DFT results

Within HSE06 on r²SCAN geometries, cleavage through a sheet of Bi on N sites in the (10-10) plane of AlN (P63mc) (wurtzite structure, 1.62 Bi per nm² or 1 per 4 primitive cells of the plane, neutral cell, cut between atomic planes 1.79 Å apart, with Al and N outermost on both sides) (remark: not checked against measurements; may depend on the slab's thickness) is found to have a change in the relaxed work of separation per Bi atom (its segregation energy from the crystal to the new surface, negative if it embrittles) of -7.73 eV, a relative change in the relaxed work of separation (from the pure crystal's) of -42.9 % and a relaxed work of separation (both faces together) of 2.67 J/m².
An O atom (bonded to 2 In, 1 Ga and 1 Zn; 2.63 Å from the defect) at an O vacancy with one H 2.5 Å away (charge -1; as H on metal; the missing O was bonded to 3 In; the metals nearest to the vacant site are In at 1.9 Å, In at 2.2 Å, In at 2.4 Å, In at 2.5 Å and Ga at 3.6 Å) in amorphous indium gallium zinc oxide with an atomic ratio of In:Ga:Zn = 5:1:6 was studied in HSE06 on r²SCAN geometries (remark: such values missed their lab check; a learned potential made the glass; it may ionize in a larger cell; metals trap two of the electrons, and in HSE06 such forms are almost never as stable as charge +1; includes a lasting rearrangement of the glass), where its quadrupole coupling C_Q of ¹⁷O equals 1.84 MHz.
Within r2SCAN, Pt migration by the vacancy mechanism in AuAl2 (Fm-3m) (starting from Pt on Al's site and a vacancy of Al, whose lowest pair has Pt moved to Au's site) is found to have a Bader charge of Pt (in the lowest state) of -3.22 e, a magnetic moment of Pt (in the lowest state) of 0 μB, a relaxation volume (in the lowest state) of -0.6 Å³, a shortest Pt-Al distance (in the lowest state) of 2.46 Å and a shortest Pt-Au distance (in the lowest state) of 2.75 Å.
The reaction Si-O + H2 → Si-H + H-O of one molecule with one Si-O bond in amorphous MgSiO3 (at one 1.65 Å bond picked for a low transition state, with the attacked Si bonded to 4 O, and the leaving O to 1 Si and 2 Mg at angles of 93° and 113° to the bond) was studied in r²SCAN+rVV10 (remark: barely checked against measurements; a learned potential made the glass; other bonds change too; probably about 0.2 eV too low, to judge by coupled cluster on molecules; the search is unsure in glasses with a metal; the highest of 2 saddles), where its transition-state energy (relative to the free gas and the empty glass) equals 1.60 eV and its activation barrier (from the molecule's lowest state beside the bond) equals 1.49 eV.